First-principles data

r2SCAN gives a substitutional sulfur impurity neighboring an oxygen interstitial defect ($\mathrm{S_{Ge}}$–$\mathrm{O_{i}}$) in diamond-cubic germanium [Fd$\bar{3}$m, No. 227] (at the measured lattice, charge 0) (remark: such values missed their lab check; one k-point can split like atoms by about 0.3 eV) an average change in germanium 2p binding energy from its perfect-crystal value for 2 atoms 3.7 Å from the defect center (initial-state approximation) of 0.15 eV, a Ge 2p XPS binding energy shift from the pristine host (initial-state approximation, one atom 3.8 Å away from the defect center) of 0.03 eV, a Ge 2p XPS binding energy shift from the pristine host (initial-state approximation, one atom 4.0 Å away from the defect center) of -0.29 eV, a Ge 2p XPS binding energy shift from the pristine host (initial-state approximation, one atom 4.2 Å away from the defect center) of -0.14 eV, a Ge 2p XPS binding energy shift from the pristine host (initial-state approximation, one atom 4.3 Å away from the defect center) of -0.01 eV and a Ge 2p XPS binding energy shift from the pristine host (initial-state approximation, one atom 4.4 Å away from the defect center) of -0.28 eV.

r2SCAN gives Se on Si's site in zinc-blende SiGe [F-43m] (an ordered alloy, charge +2) (remark: such values missed their lab check; one k-point can split like atoms by about 0.3 eV) an average change in germanium 2p binding energy from its perfect-crystal value for 4 atoms 2.6 Å from the defect center (initial-state approximation) of 1.35 eV.